Calculated properties

r2SCAN+rVV10 predicts that ZrN(100) (Fm3̄m) on YF₃(010) (Pnma) has a minimum interfacial distance of 2.28 angstrom and an interfacial dipole of -0.19 eV.
r2SCAN with HSE06 band edges predicts that BAs(001) contacted by PtGe (remark: this method failed a lab check: a barrier's change between two contacts on one III–V crystal; this method failed a lab check: a barrier's change between two nitrides or other such compounds on Si or Ge) has an electron Schottky barrier of 1.25 eV and a hole Schottky barrier of 0.51 eV.
r2SCAN+rVV10 gives Cu(111) (Fm3̄m) on SnSe(010) (Cmcm) a minimum interfacial distance of 2.66 angstrom and an interfacial dipole of 0.82 eV.
hybrid DFT (HSE06) predicts that Er₃Si₅(112̄1)/Si(001) junction with Pt replacing Er at the interface (1.69×10¹⁴ per cm²) (remark: another sort of site lies lower; an idealized interface; the same calculation in r2SCAN failed its lab check) has an interface segregation energy with respect to a bulk-like site in Er₃Si₅ of -0.48 eV.
r2SCAN+rVV10 predicts that Fe(110) on B-terminated ZrB₂(0001) (aluminium diboride structure) has a work of separation W_sep of 5.62 J/m^2, a work of adhesion (capped at twice the metal surface energy) of 5.62 J/m^2, a Young's contact angle of 11 deg and an interfacial distance of 1.70 angstrom.
r2SCAN+rVV10 gives ErMg(111) (Pm3̄m) on CaMg₂N₂(0001) (P3̄m1) (remark: this method failed a lab check: work of separation) a work of separation W_sep of 1.60 J/m^2.
r2SCAN+rVV10 with HSE06 band edges gives Pm-3m ErMg(110) on Ia-3 Gd2O3(110) (remark: this method failed a lab check: a barrier's change between two metals on one substrate; 4f levels left out) an electron Schottky barrier of 0.87 eV and a hole Schottky barrier of 4.52 eV.
r2SCAN with HSE06 band edges predicts that PtGa2 on InAs(110) (remark: this method failed a lab check: a barrier's change between two contacts on one III–V crystal; this method failed a lab check: a barrier's change between two nitrides or other such compounds on Si or Ge) has an electron Schottky barrier of -0.34 eV and a hole Schottky barrier of 0.59 eV.